Formula; Symmetry; System; Functional; Remark; Result
ZrHfO4; Pc; Y at the Hf position next to interstitial H, polar orthorhombic phase, Hf and Zr in alternate (001) planes, charge -1, spin 1/2, about C1 symmetry, nucleus: Zr with 7 O at 2.03 to 2.30 Å, 3.55 Å from the atom with the most spin; DD-PBE0 on HSE06 geometries; "not checked against measurements; this charge is never the stable one; the sign means little, as η is near 1"; ⁹¹Zr quadrupole coupling constant CQ 21.2 MHz
monoclinic ZrO2; P21/c; Cl on O's site next to Hf on Zr's site, charge 0, spin 1/2, on the O site with 3 Zr at a mean 2.09 Å, about C1 symmetry, nucleus: Zr with 7 O at 2.06 to 2.29 Å, 5.58 Å from the atom with the most spin; DD-PBE0 on HSE06 geometries; not checked against measurements; ⁹¹Zr quadrupole coupling constant CQ -25.9 MHz
monoclinic HfO2; -; Sc at the Hf position next to Zr at the Hf position, charge +1, spin 1, about C1 symmetry, nucleus: Zr with 7 O at 2.04 to 2.28 Å, part of the defect, 4.53 Å from the atom with the most spin; PBEsol on HSE06 geometries; -; "⁹¹Zr quadrupole coupling constant CQ -17.8 MHz; site spin magnetisation (Voronoi-cell integration) -0.003 electrons"
wurtzite AlN; P63mc; Ti on Al's site next to Zr on Al's site, charge -1, spin 1/2, about Cs symmetry, nucleus: Zr with 5 N at 2.09 to 2.59 Å, part of the defect and with the most spin; r2SCAN on HSE06 geometries; "not checked against measurements; the ground state is unsure"; ⁹¹Zr quadrupole coupling constant CQ 34.3 MHz
zircon-type ZrSiO4; -; oxygen divacancy, charge -3, spin 1/2, about C1 symmetry, nucleus: Zr with 6 O at 2.20 to 2.68 Å and 1 Zr at 3.09 Å, with the most spin; r2SCAN on HSE06 geometries; not checked against measurements; ⁹¹Zr quadrupole coupling constant CQ 22.7 MHz